We ran r²SCAN on HfCu₂Sr₂Se₅ [C2/m] and found that its mean bond length between the Hf site and its 10 nearest neighbours is 2.926 Å.